quartz (silicon(IV) oxide) (P3221), magnesium–nitrogen complex (MgSi–NO), charge +2, spin 1/2, about C1 symmetry, nucleus: N with 2 O at 1.31 to 1.47 Å, part of the defect and with the most spin by HSE06 → net p spin on the atom (in its PAW sphere) 0.557 electrons
monoclinic hafnium dioxide, hafnium–oxygen divacancy (VHf–VO), charge -1, spin 1/2, on the O site with 3 Hf at a mean 2.08 Å, about C1 symmetry, nucleus: O with 4 Hf at 2.14 to 2.26 Å, 2.74 Å from the atom with the most spin by HSE06 (remark: this charge is never the stable one) → net p spin on the atom (in its PAW sphere) 0.016 electrons